First-principles data

Q: What does r2SCAN on r2SCAN+rVV10 geometries give for a surface O atom (bonded to H and Si, and to B of the adsorbate; donating an H bond to O; level with the adsorbate-free surface's top heavy atom) beside intact adsorbed BF3 on OH-terminated α-cristobalite SiO2(101) bearing 4.9 single Si–OH groups per square nanometer (θ = 0.61 nm⁻²)?
A: The O Bader charge (ground state) is -1.51 e and the Q_Bader of O (final state, incl. core-hole charge) is -1.05 e.

Task: estimate the r2SCAN result for the Hg_Ga defect in ZnGaInO4 (P2/m) (ordered rows of gallium and zinc, defect charge -1).
Answer: atoms-in-molecules (AIM) charge of one oxygen atom 2.2 Å from the defect's center -1.21 e, mean Bader charge per atom for 3 O atoms lying 2.3 Å from the defect center -1.24 e, atoms-in-molecules (AIM) charge of one oxygen atom 2.4 Å from the defect's center -1.27 e, atoms-in-molecules (AIM) charge of one gallium atom 3.2 Å from the defect's center 1.93 e, mean Bader charge per atom for 2 Zn atoms lying 3.2 Å from the defect center 1.35 e and atoms-in-molecules (AIM) charge of one zinc atom 3.3 Å from the defect's center 1.32 e

Task: estimate the r2SCAN result for an O atom (bonded to 3 Ta at 2.02 to 2.17 Å; 5.1 Å into the amorphous Ta2O5 from the electrode's outer plane) in a stack of amorphous Ta2O5 between TiN(001) electrodes (remark: one small model of the interface).
Answer: O Bader charge (ground state) -1.28 e

Task: estimate the r2SCAN on r2SCAN+rVV10 geometries result for an O atom (in OS; bonded to S, and to Ru of the surface) of reacted SOCl2 (split into OS (on Ru) and 2 × Cl (on Ru)) on clean Ru(0001) (θ = 0.99 nm⁻²) (remark: other products may be lower).
Answer: O Bader charge (ground state) -1.04 e, Q_Bader of O (final state, incl. core-hole charge) -0.72 e and ΔN_Bader of the adsorbate (core-hole state minus ground state, overestimates charge transfer) 0.84